Calculated properties

Calculations on the (001) surface of BaDy2MnO5 (Pnma) with r2SCAN+U yield an E_surf of 1.2 J m⁻².
With GGA-PBEsol, we obtain for the Zn3LaSi (101) surface (I4mm) an E_surf of 1.4 J m⁻².
Calculations on the (001) surface of ScHfSn (P4/nmm) with r²SCAN yield an E_surf of 0.8 J m⁻².
With r2SCAN+rVV10, we obtain for the UPbF6 (210) surface (Fm-3m) an E_surf of 0.1 J m⁻².
With r²SCAN, we obtain for the ordered Mg1.5Zn1.5Ga4 (013) surface (Immm) (remark: perhaps lowered by a distortion) an E_surf of 0.7 J m⁻².
With r2SCAN+rVV10, we obtain for the ZrGe2 (021) surface (Cmcm) an E_surf of 1.4 J m⁻².
With r²SCAN, we obtain for the InYEu (11-23) surface (P63/mmc) an E_surf of 0.9 J m⁻².
With RPBE, we obtain for the (11-20) surface of PtTl (P63/mmc) an E_surf of 0.5 J m⁻².
With r2SCAN+rVV10, we obtain for the GdFeO3-type PaNaO3 (100) surface an E_surf of 1.3 J m⁻².
Calculations on the Ga8RuSc2 (001) surface (P4/mmm) with r²SCAN yield an E_surf of 1.3 J m⁻².
Calculations on the kesterite SnZnAg2Te4 (101) surface with r2SCAN+rVV10 yield an E_surf of 0.4 J m⁻².
With r²SCAN, we obtain for the ordered Ba0.5Ca0.5TiO3 (011) surface (Amm2) (remark: may be polar) an E_surf of 1.3 J m⁻².
Calculations on the HgGeS (011) surface (Pmmn) with r2SCAN+rVV10 yield an E_surf of 0.3 J m⁻².
Calculations on the TaAgCs2Te4 (001) surface (Fddd) with r2SCAN+rVV10 yield an E_surf of 0.2 J m⁻².
With r²SCAN, we obtain for the TaHf2N4 (111) surface (Fd-3m) an E_surf of 1.9 J m⁻².
Calculations on the Bi2CuNi (10-11) surface (P-3m1) (non-spin-polarized) with r²SCAN yield an E_surf of 0.8 J m⁻².